DFT results

| Compound | Symmetry | System | Theory | Remark | Result |
|---|---|---|---|---|---|
| CoRe6Mo | P-6m2 | +1% biaxial strain in the (11-20) plane | MACE-MPA-0 (machine-learned potential) | - | energy relative to the unstrained structure 4.418 meV per atom; mean in-plane stress (negative in compression) 4.777 GPa |
| Nb2Sr3S7 | C2/m | at 1 GPa | rev-vdW-DF2 | doubtful | DOS within ~0.4 eV of E_F 0.269 states/eV per atom |
| CoPt2Fe | I-4m2 | - | EAM (force field) | - | incompressibility 230 GPa |
| BiNaLi2 | Fm-3m | - | DFT-PBEsol | - | calculated bandgap energy 0.35 eV |
| SnSi4C5 | P3m1 | +1.5% biaxial strain in the (11-20) plane, other dimensions held | DFT-PBE | - | energy relative to the unstrained structure 7.804 meV per atom; mean in-plane stress (negative in compression) 6.982 GPa |
| Pb2BiTaO6 | R-3 | - | SevenNet-0 (machine-learned potential) | - | incompressibility 111 GPa |
| K4PBr | R-3m | on the lattice of K4PCl | DFT-PBEsol | - | elastic stiffness c44 6.20 GPa |
| AlGaSb2 | P2/m | - | DFT-PBEsol | without LO-TO splitting | top zone-centre optical mode 372 cm-1 |